| Compound | Symmetry | System | measured | Method | Remark | Result |
|---|---|---|---|---|---|---|
| rhombohedral titanium chromium nitride Ti4CrN5 | R-3m | - | - | PET-OMat-S (machine-learned potential) | - | elastic constant C44 159.8 GPa; Poisson's ratio (Hill average) 0.265; longitudinal speed of sound in a polycrystal 8.988 km/s; transverse speed of sound in a polycrystal 5.083 km/s; elastic Debye temperature 796.5 K |
| cubic yttrium chromium copper oxide YCr4Cu3O12 | Im-3 | - | - | DFT-r2SCAN | doubtful | elastic constant C44 117.0 GPa; largest spin moment on one atom 1.978 μB; Poisson's ratio (Hill average) 0.290; longitudinal speed of sound in a polycrystal 8.162 km/s; transverse speed of sound in a polycrystal 4.441 km/s; elastic Debye temperature 696.3 K |
| LuZnSbO | P4/nmm | - | - | MACE-MPA-0 (machine-learned potential) | doubtful: it relaxed to a cell whose proportions differ from the given one's by over 8% | elastic constant C44 2.47 GPa; Poisson's ratio (Hill average) 0.430 |
| RuNi3Co3Al | R3m | - | - | SevenNet-0 (machine-learned potential) | - | elastic constant C44 36.23 GPa; Poisson's ratio (Hill average) 0.401; longitudinal speed of sound in a polycrystal 5.034 km/s; transverse speed of sound in a polycrystal 2.043 km/s; elastic Debye temperature 306.3 K |
| CoRh | P4/nmm | - | - | MACE-MPA-0 (machine-learned potential) | - | elastic constant C44 153.8 GPa; Poisson's ratio (Hill average) 0.287; longitudinal speed of sound in a polycrystal 6.077 km/s; transverse speed of sound in a polycrystal 3.321 km/s; elastic Debye temperature 471.4 K |
| Ca3PBrCl2 | P4/mmm | - | - | PET-MAD-S 1.6+D3(BJ) (machine-learned potential) | - | elastic constant C44 22.56 GPa; Poisson's ratio (Hill average) 0.213; longitudinal speed of sound in a polycrystal 5.495 km/s; transverse speed of sound in a polycrystal 3.319 km/s; elastic Debye temperature 365.8 K |
| MnRh2Al4 | P4/mmm | - | - | MACE-MPA-0 (machine-learned potential) | - | elastic constant C44 93.47 GPa; highest zone-centre vibration of the computed cell 363.7 cm⁻¹; Poisson's ratio (Hill average) 0.274; longitudinal speed of sound in a polycrystal 6.421 km/s; transverse speed of sound in a polycrystal 3.581 km/s; elastic Debye temperature 484.4 K |
| hexagonal intermetallic V6NiBi2 | P-62m | - | - | PET-OMat-S (machine-learned potential) | - | elastic constant C44 35.16 GPa; Poisson's ratio (Hill average) 0.354; longitudinal speed of sound in a polycrystal 4.115 km/s; transverse speed of sound in a polycrystal 1.954 km/s; elastic Debye temperature 256.9 K |
| rhombohedral cadmium magnesium selenide Cd3MgSe4 | R3m | - | - | PET-MAD-S 1.6 (machine-learned potential) | - | elastic constant C44 14.30 GPa; Poisson's ratio (Hill average) 0.349; longitudinal speed of sound in a polycrystal 3.750 km/s; transverse speed of sound in a polycrystal 1.806 km/s; elastic Debye temperature 198.6 K |
| tetragonal BeSc2SiN4 | I-42m | fixed BeAl2SiN4 cell | - | DFT-PBEsol | - | elastic constant C44 -58.71 GPa |
| tetragonal Ca3Fe2O5I2 | I4/mmm | - | - | MACE-MPA-0 (machine-learned potential) | - | elastic constant C44 11.50 GPa; Poisson's ratio (Hill average) 0.294; longitudinal speed of sound in a polycrystal 4.506 km/s; transverse speed of sound in a polycrystal 2.433 km/s; elastic Debye temperature 298.0 K |
| tetragonal CSi4 | I41/amd | - | - | PET-MAD-S 1.6 (machine-learned potential) | - | elastic constant C44 88.62 GPa; Poisson's ratio (Hill average) 0.254; Vickers hardness (empirical estimate) 10.44 GPa; longitudinal speed of sound in a polycrystal 8.903 km/s; transverse speed of sound in a polycrystal 5.115 km/s; elastic Debye temperature 676.4 K |
| VPt7 | Fm-3m | - | - | DFT-PBEsol | - | elastic constant C44 109.8 GPa; largest spin moment on one atom 1.232 μB; Poisson's ratio (Hill average) 0.353; longitudinal speed of sound in a polycrystal 4.488 km/s; transverse speed of sound in a polycrystal 2.140 km/s; elastic Debye temperature 292.1 K |
| C15 TaCo2 | - | - | - | DFT-r2SCAN | - | elastic constant C44 121.2 GPa; largest spin moment on one atom 1.461 μB; Poisson's ratio (Hill average) 0.308; longitudinal speed of sound in a polycrystal 5.317 km/s; transverse speed of sound in a polycrystal 2.800 km/s; elastic Debye temperature 398.0 K |
| rhombohedral francium calcium phosphide Fr4CaP2 | R-3m | - | - | PET-MAD-S 1.6 (machine-learned potential) | - | elastic constant C44 7.09 GPa; Poisson's ratio (Hill average) 0.349; longitudinal speed of sound in a polycrystal 2.098 km/s; transverse speed of sound in a polycrystal 1.011 km/s; elastic Debye temperature 91.76 K |
| hexagonal manganese(II) selenide | P63/mmc | - | MnSe (cubic, Fm-3m): Debye temperature 360 K | PET-OMat-S (machine-learned potential) | not the ground state | elastic constant C44 25.64 GPa; Poisson's ratio (Hill average) 0.115; longitudinal speed of sound in a polycrystal 3.314 km/s; transverse speed of sound in a polycrystal 2.185 km/s; elastic Debye temperature 266.4 K |